regular Si-Si bond adjacent to the SiO₂-on-relaxed-Si₀.₂₅Ge₀.₇₅(001) interface, 0.7 Å into the Si0.25Ge0.75 from interface 2, total charge 0, reaction: Si-Si + NH3 → Si-NH2 + H-Si by r2SCAN (remark: one path at one site in one model; an end point may not be fully relaxed; the path dips below its start; only H's modes are counted; not checked against measurements) => ZPE correction to Ea,fwd with ordinary hydrogen (protium) -0.183 eV, ZPE correction to the forward barrier (D) -0.129 eV, zero-point vibrational energy correction to the reverse activation barrier, ordinary hydrogen (¹H) -0.057 eV, zero-point energy correction to the reverse barrier for deuterium -0.040 eV, ZPE(final state) − ZPE(initial state), H isotope -0.126 eV, ΔE_ZPE (reaction, D) -0.089 eV
gallium dangling bond back-bonded to three nitrogen atoms near the interface of SiO₂ on polar Al₀.₂₅Ga₀.₇₅N faces, 0.6 Å into the Al0.25Ga0.75N from interface 1, the metal face, (0001), of Al0.25Ga0.75N against SiO2, total charge 0, reaction: among the atoms of Ga• + NH3, a step that breaks N-H and forms Ga-H by r2SCAN (remark: one path at one site in one model; a more direct path may be much lower; only H's modes are counted, with one too many at the saddle; not checked against measurements) => ZPE correction to Ea,fwd with ordinary hydrogen (protium) -0.180 eV, ZPE correction to the forward barrier (D) -0.127 eV, zero-point vibrational energy correction to the reverse activation barrier, ordinary hydrogen (¹H) -0.040 eV, zero-point energy correction to the reverse barrier for deuterium -0.029 eV, ZPE(final state) − ZPE(initial state), H isotope -0.139 eV, ΔE_ZPE (reaction, D) -0.098 eV
•Ge≡Ge3 defect near the SiO₂/Ge(001) interface, 1.1 Å into the Ge from interface 2, total charge +1, reaction: Ge-H → bare Ge + H in a nearby bond by r2SCAN (remark: one path at one site in one model; the products have a lower arrangement; a carrier stays in the bands, so the reacting atoms have another charge; only H's modes are counted; not checked against measurements) => ZPE correction to Ea,fwd with ordinary hydrogen (protium) -0.059 eV, ZPE correction to the forward barrier (D) -0.042 eV, zero-point vibrational energy correction to the reverse activation barrier, ordinary hydrogen (¹H) -0.054 eV, zero-point energy correction to the reverse barrier for deuterium -0.038 eV, ZPE(final state) − ZPE(initial state), H isotope -0.005 eV, ΔE_ZPE (reaction, D) -0.004 eV
O vacancy in the vicinity of the a-SiO₂/a-Al₂O₃ interface, 0.9 Å into the amorphous SiO2 from interface 1, total charge +1, reaction: Si-H-Si → Si-Si + H on a nearby anion by r2SCAN (remark: one path at one site in one model; only H's modes are counted; not checked against measurements) => ZPE correction to Ea,fwd with ordinary hydrogen (protium) -0.091 eV, ZPE correction to the forward barrier (D) -0.064 eV, zero-point vibrational energy correction to the reverse activation barrier, ordinary hydrogen (¹H) -0.158 eV, zero-point energy correction to the reverse barrier for deuterium -0.112 eV, ZPE(final state) − ZPE(initial state), H isotope 0.067 eV, ΔE_ZPE (reaction, D) 0.047 eV
an O vacancy near the interface of SiO2 on Si0.5Ge0.5(001) strained to Si, 5.7 Å into the amorphous SiO2 from interface 1, total charge +1, reaction: Si-H-Si → Si-Si + H on a nearby anion by r2SCAN (remark: one path at one site in one model; the products have a lower arrangement; only H's modes are counted; not checked against measurements) => ZPE correction to Ea,fwd with ordinary hydrogen (protium) -0.057 eV, ZPE correction to the forward barrier (D) -0.040 eV, zero-point vibrational energy correction to the reverse activation barrier, ordinary hydrogen (¹H) -0.154 eV, zero-point energy correction to the reverse barrier for deuterium -0.109 eV, ZPE(final state) − ZPE(initial state), H isotope 0.097 eV, ΔE_ZPE (reaction, D) 0.069 eV
host O atom near the interface of Si₄O₅N₂ on Si(001), 0.6 Å into the Si from interface 2, total charge +1, reaction: H in a bond of the channel → H on the interface's O by r2SCAN (remark: one path at one site in one model; an end point may not be fully relaxed; the reactants have a lower arrangement; only H's modes are counted; not checked against measurements) => ZPE correction to Ea,fwd with ordinary hydrogen (protium) -0.091 eV, ZPE correction to the forward barrier (D) -0.064 eV, zero-point vibrational energy correction to the reverse activation barrier, ordinary hydrogen (¹H) -0.168 eV, zero-point energy correction to the reverse barrier for deuterium -0.119 eV, ZPE(final state) − ZPE(initial state), H isotope 0.076 eV, ΔE_ZPE (reaction, D) 0.054 eV
reaction Ru(C2H5)Cp(CO)2* + O* → Ru(cyclo[CCHCHCHCH])(C2H5)(CO)2* + OH* on Ru(0001) precovered with 7.5 O per nm², 1.59 nm² surface supercell by rev-vdW-DF2 => zero-point energy correction to the forward activation energy -0.15 eV
O vacancy near the o-Hf₀.₅Zr₀.₅O₂(100)/a-SiO₂ interface, 1.8 Å into the orthorhombic Hf0.5Zr0.5O2 from interface 1, total charge +2, reaction: H in the O vacancy + H on a nearby anion → the vacancy + H2 by r2SCAN (remark: one path at one site in one model; may include a change elsewhere in the stack; the reactants have a lower arrangement; only H's modes are counted; not checked against measurements) => ZPE correction to Ea,fwd with ordinary hydrogen (protium) -0.109 eV, ZPE correction to the forward barrier (D) -0.077 eV, zero-point vibrational energy correction to the reverse activation barrier, ordinary hydrogen (¹H) 0.024 eV, zero-point energy correction to the reverse barrier for deuterium 0.017 eV, ZPE(final state) − ZPE(initial state), H isotope -0.133 eV, ΔE_ZPE (reaction, D) -0.094 eV
O dangling bond (backed by one Al and one H) near the interface of amorphous Al2O3 on monolayer WSe2, 0.9 Å into the amorphous Al2O3 from interface 2, total charge 0, reaction: O-H + H′2 → O-H′ + HH′ by r²SCAN+rVV10 (remark: one path at one site in one model; an end point may not be fully relaxed; only H's modes are counted; not checked against measurements) => ZPE correction to Ea,fwd with ordinary hydrogen (protium) -0.097 eV, ZPE correction to the forward barrier (D) -0.069 eV, zero-point vibrational energy correction to the reverse activation barrier, ordinary hydrogen (¹H) -0.097 eV, zero-point energy correction to the reverse barrier for deuterium -0.069 eV, ZPE(final state) − ZPE(initial state), H isotope 0.000 eV, ΔE_ZPE (reaction, D) 0.000 eV
an O vacancy near the interface of HfO2 on Si(001), 6.5 Å into the amorphous HfO2 from interface 1, the upper (001) face of Si against HfO2, total charge +1, reaction: H in the O vacancy → the vacancy + H on a nearby anion by r2SCAN (remark: one path at one site in one model; only H's modes are counted; not checked against measurements) => ZPE correction to Ea,fwd with ordinary hydrogen (protium) -0.059 eV, ZPE correction to the forward barrier (D) -0.041 eV, zero-point vibrational energy correction to the reverse activation barrier, ordinary hydrogen (¹H) -0.125 eV, zero-point energy correction to the reverse barrier for deuterium -0.089 eV, ZPE(final state) − ZPE(initial state), H isotope 0.067 eV, ΔE_ZPE (reaction, D) 0.047 eV
C adatom dangling bond above a second-layer C, backed by three Si, near the nitrided SiO₂/4H-SiC interface on the polar faces, 0.5 Å into the amorphous SiO2 from interface 1, the Si face, (0001), of 4H-SiC against nitrided SiO2, total charge 0, reaction: C-H → bare C + H in a nearby bond by r2SCAN (remark: one path at one site in one model; more than one step, with one saddle converged; a lower spin state wasn't relaxed; only H's modes are counted; the same calculation in HSE06 missed its lab check) => ZPE correction to Ea,fwd with ordinary hydrogen (protium) -0.143 eV, ZPE correction to the forward barrier (D) -0.101 eV, zero-point vibrational energy correction to the reverse activation barrier, ordinary hydrogen (¹H) -0.102 eV, zero-point energy correction to the reverse barrier for deuterium -0.072 eV, ZPE(final state) − ZPE(initial state), H isotope -0.041 eV, ΔE_ZPE (reaction, D) -0.029 eV
the reaction AlH(iPr-amd)* → AlH* + iPr-amd* on Co(0001), iPr-amd: N,N'-diisopropylacetamidinate by rev-vdW-DF2 => zero-point energy correction to the forward activation energy -0.03 eV
vacant N site near the interface of Si₃N₄ on both polar faces of Al₀.₂₅Ga₀.₇₅N, 3.9 Å into the Al0.25Ga0.75N from interface 1, the metal face, (0001), of Al0.25Ga0.75N against Si3N4, total charge +1, reaction: the N vacancy + H2 → 2 H on its cations by r2SCAN (remark: one path at one site in one model; only H's modes are counted; not checked against measurements) => ZPE correction to Ea,fwd with ordinary hydrogen (protium) -0.088 eV, ZPE correction to the forward barrier (D) -0.062 eV, zero-point vibrational energy correction to the reverse activation barrier, ordinary hydrogen (¹H) -0.008 eV, zero-point energy correction to the reverse barrier for deuterium -0.006 eV, ZPE(final state) − ZPE(initial state), H isotope -0.080 eV, ΔE_ZPE (reaction, D) -0.056 eV
N dangling bond (backed by three Ga) near the interface of Al₂O₃ on GaN(0001), 1.0 Å into the GaN from interface 2, the N face, (000-1), of GaN against Al2O3, total charge 0, reaction: N-H + H′2 → N-H′ + HH′ by r2SCAN (remark: one path at one site in one model; only H's modes are counted; not checked against measurements) => ZPE correction to Ea,fwd with ordinary hydrogen (protium) -0.135 eV, ZPE correction to the forward barrier (D) -0.096 eV, zero-point vibrational energy correction to the reverse activation barrier, ordinary hydrogen (¹H) -0.136 eV, zero-point energy correction to the reverse barrier for deuterium -0.096 eV, ZPE(final state) − ZPE(initial state), H isotope 0.000 eV, ΔE_ZPE (reaction, D) 0.000 eV